- clean Si(001)-2×1, with its top layer of P, neutral Sn atom on Si's site, cell area 2.36 nm²: r2SCAN+rVV10 (remark: this method missed its lab check; includes a rearrangement of the surface) segregation energy from the ninth atomic layer to the third atomic layer (under a dimer row) (negative if favourable) 0.40 eV
- gas-phase reaction Co(CO)3(NO) → Co(CO)2(NO) + CO: ωB97M(2)//PBE0-D3(BJ) (remark: the same calculation in ωB97M-V missed its lab check; far from the other functionals) reaction enthalpy at 298 K 267.2 kJ mol⁻¹
- Mo (110), bare, reaction [CH3S]* + Mo(CO)6 → [CH3S]Mo(CO)5* + CO at a full inhibitor layer of methanethiol (bound by MeSH → CH3S* + ½ H2; 7.8 per nm²), less one molecule per cell,, surface cell area 1.54 nm²: r2SCAN+rVV10 (remark: not checked against measurements) reaction energy to the adsorbed products, relative to the separated reactants -0.04 eV
- adsorbed Cr(CO)6 on unpassivated Si(100) with a p(2×2) buckled-dimer reconstruction, 0.85 intact molecules per nm²: HSE06-D3//r2SCAN+rVV10 (remark: the same calculation in r2SCAN+rVV10 missed its lab check) ΔE_ads (negative means binding) -0.67 eV
- Al:HfO2 in the antipolar Pbca phase, 12.5 cation% Al, with compensating V_O on 3.12% of O sites, 0 GPa, Hf28Al4O62 quasirandom supercell, single configuration: HSE06 on r2SCAN+rVV10 geometries (remark: not checked against measurements) calculated band gap E_g (counting any defect levels) 5.52 eV
- Co native oxide surface model: wurtzite CoO(0001), 5.7 OH/nm², all bridging, MoO2Cl2 adsorbed on a full inhibitor layer of acetic acid (bound by AcOH + OH* → C2H3O2* + H2O; 5.7 per nm²), less one molecule per cell,, 1.40 nm² supercell, gas pressure 10 Pa: transition-state theory on r2SCAN+rVV10 (remark: not checked against measurements; with estimated vibrations) log10(θ) at adsorption-desorption equilibrium for the intact molecule, 400 °C, reactions ignored -0.1
- the third intermediate in the aqueous oxidation of the Si-H bond of Si(OH)F2-H by peracetic acid, 3 further explicit waters, etchant at 1 mol/L, multistep oxidation; at this point: adduct: ωB97M-V/SMD//B3LYP-D4 Wiberg bond index of the Si–H bond to the leaving group 0.79, intrinsic atomic orbital partial charge on the central silicon atom 1.67 e, intrinsic atomic orbital (IAO) charge of the departing hydrogen -0.27 e
- 6-atom Ti cluster on the bare TiN(100) surface, no reaction with the surface: RPBE (remark: the same calculation in r2SCAN+rVV10 missed its lab check; a larger cell may hold a lower, longer shape; its magnetic state differs between methods) energy of the heaped or upright form less the flat-lying form 0.89 eV
- (Gd, Ta) co-doped anatase TiO2 (1 Gd_Ti + 1 Ta_Ti in 8 f.u.), energetically preferred among sampled configurations, mechanically free, P1 structure, axes a ≤ b of the anatase parent cell: DFT (PBEsol) (remark: not checked against measurements; the cell is polar, so this may be a frozen ferroelectric's response; includes local shifts around the defects) ionic polarization P_ion (nominal charges) 5.2 μC/cm2
- a-InGaZnO4 at a low density of 5.53 g/cm³, O atom (neighbours Ga at 1.86 Å (which has 4 O), Zn at 1.96 Å (4 O), Zn at 2.00 Å (4 O), Zn at 2.24 Å (4 O); 2.81 Å from the defect) at interstitial H (charge -1; as H on metal; nearest metals Zn at 1.6 Å, Ga at 2.0 Å, Zn at 3.0 Å, Zn at 3.1 Å and In at 3.2 Å): r2SCAN ΔSCF (remark: not checked against measurements; a learned potential made the glass; usually not the lowest form at this charge; without the cell's charged background, about 0.2 eV higher per unit of positive charge) O 1s core-level binding energy shift relative to the O average in the defect-free film 0.19 eV
- reaction iPr-amd* → CH3CH(CH2)NC(CH3)NCH(CH3)CH3* + H* on Al/Ni-terminated NiAl(110), iPr-amd: N,N'-diisopropylacetamidinate: rev-vdW-DF2 (remark: not checked against measurements) Δ_rE for separately adsorbed species 0.41 eV
- Ag, migration of the Au_Ag–v_Ag pair, path: the lowest for long-range travel: RPBE (remark: a rival form or path lies close; the same calculation in PBEsol missed its lab check) migration volume (positive if pressure raises the barrier) 4.4 Å3, biaxial strain sensitivity of the activation energy for migration, (111) plane, tension positive, signed minimum over orientations -25 meV/%, strain derivative of the migration barrier for biaxial strain in the (111) plane (tensile positive), maximum over orientations -21 meV/%, min. dE_m/dε over orientations (uniaxial stress ∥ [100], tensile ε > 0) -46 meV/%, (∂E_m/∂ε)_max over orientations, uniaxial stress along [100], tension positive 18 meV/%
- CH3C(CH)CH3 adsorbed on Ru(0001): rev-vdW-DF2 d_min(C–Ru), adsorbate C to surface Ru 2.05 Å, d_min(H–Ru), adsorbate H to surface Ru 1.86 Å, C-H bond length of the adsorbed species 1.20 Å, longest intra-adsorbate C-C bond length 1.51 Å
- an isolated pair of neutral Zr and La atoms, lowest electronic state found: scalar-relativistic r2SCAN HOMO eigenvalue at an interatomic distance of 0.35 Å -3.34 eV, HOMO eigenvalue at an interatomic distance of 0.4 Å -3.61 eV, HOMO eigenvalue at an interatomic distance of 0.45 Å -3.60 eV, HOMO eigenvalue at an interatomic distance of 0.5 Å -3.92 eV, HOMO eigenvalue at an interatomic distance of 0.6 Å -2.88 eV, HOMO eigenvalue at an interatomic distance of 0.7 Å -3.89 eV
- the reaction RhF* + H* → Rh* + HF* on Al/Rh-terminated RhAl(110): r2SCAN+rVV10//rev-vdW-DF2 (remark: this method puts whole depositions too far uphill) Δ_rE for separately adsorbed species 0.66 eV
- zinc-blende GaP in F-43m, interstitial H, in its lowest form at each charge: HSE06 hybrid DFT (remark: not checked against measurements) E_f(strained) − E_f(unstrained) for q = +1 at E_F = E_VBM, hydrostatic ΔV/V_0 = -1.5% 98 meV, E_f(strained) − E_f(unstrained) for q = +1 at E_F = E_VBM, hydrostatic ΔV/V_0 = +1.5% -95 meV, formation energy relative to the unstrained crystal at +2% biaxial strain in the (001) plane, most stable orientation, defect charge +1, Fermi energy at the valence band edge -22 meV, change in defect formation energy at -1% strain under uniaxial stress along [110] for charge state +1, most favorable orientation, Fermi level at the VBM 80 meV, change in defect formation energy at +1% strain under uniaxial stress along [110] for charge state +1, most favorable orientation, Fermi level at the VBM -22 meV
- Na2Si2O5 in non-crystalline form, reaction Si-O + H2O → Si-OH + H-O of one molecule with one Si-O bond, at one 1.57 Å bond between the attacked Si (bonded to 4 O) and the leaving O (bonded to 1 Si and 3 Na, at 92°, 100° and 147° to the bond), selected for its low transition state: r2SCAN+rVV10 (remark: this method missed its lab check on reaction energies; a learned potential made the glass; other bonds change too; the search is unsure in glasses with a metal; the attacked bond doesn't fully break) reaction Gibbs energy at 25 °C and 1 bar partial pressure of each gas -0.26 eV, reaction Gibbs energy at 400 °C and 1 bar partial pressure of each gas 0.39 eV, reaction Gibbs energy at 900 °C and 1 bar partial pressure of each gas 1.21 eV
- gas-phase dissociative electron attachment e⁻ + GaEtCl → GaCl + C2H5⁻: r2SCAN-D4//ωB97X-D3(BJ) (remark: not checked against measurements) thermodynamic threshold (T = 0 K) 1.13 eV
- clean Cu(111) vs. SiOCH modelled as methylated a-SiO2 with 2.8 Si-CH3/nm² and 1.4 OH/nm², initial uptake of RuO4 after the inhibitor 2,2,6,6-tetramethyl-3,5-heptanedione (enol) (100 Pa; a full layer wherever it stays), precursor pressure at the surface 10 Pa: transition-state theory on optB88-vdW//r2SCAN+rVV10 (no better than guessing on published processes) (remark: r2SCAN+rVV10 missed its lab check on sticking probabilities; first steps on ideal surfaces, not a film's selectivity; one patch of a glass that a learned potential made; the slab may have a lower form; this approach missed its lab check on selectivity; uptake on Cu(111) may be too high; uptake on SiOCH may be too low) log10(R_Cu(111)/R_SiOCH) for uptake at 150 °C 12.0, log10(R_Cu(111)/R_SiOCH) for uptake at 250 °C 10.5, log10(R_Cu(111)/R_SiOCH) for uptake at 350 °C 9.5
- corundum (Al2O3), rhodium incorporated on the aluminum sublattice, total spin moment of 2 μB in the +2 charge state and 1 μB in the +1 charge state: DD-r2SCAN (remark: such values missed their lab check) Franck–Condon shift d_FC in charge state +2, from the geometry of charge state +1 0.99 eV, Huang-Rhys parameter for charge state +2, from the relaxed geometry of charge state +1 13, ħΩ (charge +2, +2/+1 configuration coordinate) 67 meV, Franck–Condon shift d_FC in charge state +1, from the geometry of charge state +2 1.07 eV, Huang-Rhys parameter for charge state +1, from the relaxed geometry of charge state +2 14, ħΩ (charge +1, +2/+1 configuration coordinate) 67 meV
- H:Si0.5Ge0.5(100)-(2×1) with both atoms of every dimer singly H-terminated, surface Si atom (bonded to 3 Ge, and to O of the adsorbate; 1.2 Å below the adsorbate-free surface's top heavy atom) beside reacted O3 (split into O (on Si) and O2 (on Ge and Si)), surface coverage 0.82 nm⁻²: HSE06 ΔSCF on r2SCAN+rVV10 geometries (remark: one random arrangement of the alloy; other products may be lower) Si 2p3/2 core ionization energy (relative to the vacuum level of the surface with no adsorbate, calibrated using one experimental peak) 104.84 eV, Si 2p3/2 chemical shift referenced to the substrate's own Si 2p3/2 line 0.84 eV
- bare Ir(111), O atom (bonded to C, and to 2 Ir of the surface) of intact adsorbed HCHO, coverage 0.98 per nm²: RPBE ΔSCF on r2SCAN+rVV10 geometries (remark: not checked against measurements; at best metastable, as a reacted form is lower) BE(O 1s) + Φ(adsorbate-free surface) − BE(O 1s, O bonded to C in HCHO gas) -3.47 eV
- reactant complex (RC) for Si(OCH3)3(CH2CH2CH3) + SiF(OH)(OSiH3)2 → Si(OCH3)2(CH2CH2CH3)(OSiF(OSiH3)2) + CH3OH (gas phase), singlet; second reactant: a molecular model of a silanol beside a fluoride; surface modeled: silica: ωB97X-D3(BJ) Si–O separation for the bond that undergoes scission in the reaction 1.65 Å, bond order (Mayer) of the Si–O bond broken on going from reactants to products 1.07, H–O separation for the bond that undergoes scission in the reaction 0.98 Å, bond order (Mayer) of the H–O bond broken on going from reactants to products 0.90, Si–O separation for the bond created by the reaction 3.65 Å, Si-O Mayer bond order (bond formed by the reaction) 0.00
- amorphous mixed oxide of indium, gallium and zinc in the atomic proportions 5:1:6, O atom (bonded to 1 Ga and 3 Zn at 1.87 to 2.14 Å), quenched structure 3, no defects: r2SCAN with semicore states (remark: such values missed their lab check; a learned potential made the glass; the sign means little, as η is near 1) oxygen-17 quadrupolar coupling C_Q 4.50 MHz